formula & symmetry & system & theory & result \\
\hline
SnGaCa$_2$N$_3$ & P2$_1$/c, #14 & - & r2SCAN & density 4.98 g/cm³; energy above competing phases 106 meV/atom; cohesive energy 4.19 eV/atom \\
CrGaFe$_2$O$_6$ & Cm, #8 & - & r2SCAN & bulk modulus 172 GPa \\
SnZrBi$_2$S$_6$ & Cm, #8 & - & r2SCAN+rVV10 & energy of formation -0.84 eV/atom \\
Ga$_4$Fe$_2$Zn$_3$Te$_{12}$ & I$\bar{4}$2m, #121 & - & r2SCAN+rVV10 & net moment 0.00 μB/atom \\
NiSi$_3$ & R$\bar{3}$m, #166 & - & r2SCAN & energy of formation -0.25 eV/atom \\
TiKS$_2$ & R$\bar{3}$m, #166 & - & HSE06 & largest atomic moment 0.82 μB; magnetisation 0.00 T; lead of parallel spins over the best other order -1 meV per magnetic atom \\
V3Rh2 & I4/mmm & double counting: fixed, bands: pbesol, kelvin: 600 & PBEsol+DMFT at 600 K with a fixed double counting, paramagnetic & paramagnet's gap by DMFT 0.0 eV; mass enhancement by DMFT 1.36; electronic heat capacity coefficient γ by DMFT, per formula unit 16.3 mJ/(mol K²); paramagnet's largest lasting local moment along one axis by DMFT 0.53 μB; largest instantaneous local moment along one axis by DMFT 2.02 μB \\
SrNaSb & P6$_3$/mmc, #194 & - & r2SCAN+rVV10 & net moment 0.00 μB/atom \\